Computed values

Within DFT (r2SCAN), a Ge dangling bond (backed by three O) with B in place of the Ge near the interface of GeO2 on Ge(001) (3.6 Å into the a-GeO2 from interface 2) (remark: one site in one model; shallow levels aren't counted) is found to have a Fermi-level-independent charge state within the band gap of Ge of 0.00 e.

gaseous ZrPh(OMe)3 (name: trimethoxo(phenyl)zirconium) was studied in r2SCAN-D4//ωB97X-D3(BJ) (remark: not checked against measurements; the ion is at best metastable), where its adiabatic electron affinity equals 0.01 eV and its anion vertical electron detachment energy (VEDE) equals 0.88 eV.